Calculations on wurtzite GaN with Ca on 8.33% of the cation sites and Ge on 8.33% of the cation sites (stress-free, one quasi-random Ga40Ca4Ge4N48 cell, single domain) with r2SCAN+rVV10 (remark: not checked against measurements) yield an elastic constant C11 of 316 GPa, an elastic constant C12 of 127 GPa, an elastic constant C13 of 103 GPa, an elastic constant C33 of 336 GPa and an elastic constant C44 of 82 GPa.